Calculated properties

Calculations on the reaction [C2H3O2]* + Ru(EtCp)2 → EtCp* + [C2H3O2]Ru(EtCp) (Ru(EtCp)2 = bis(ethylcyclopentadienyl)ruthenium) at a full inhibitor layer of acetic acid (bound by AcOH + OH* → C2H3O2* + H2O; 3.4 per nm²) on amorphous SiO₂ surface bearing 4.1 OH groups per nm² (1.45 nm² cell, gas at 10 Pa) with transition-state theory on HSE06-D3(BJ)//r2SCAN+rVV10 (remark: not checked against measurements; from a constrained structure, not a true saddle; one patch of a glass that a learned potential made; the slab has a lower form; with estimated vibrations) yield a base-10 logarithm of the unimolecular rate constant from the adsorbed state in s⁻¹ at 250 °C of -21.6.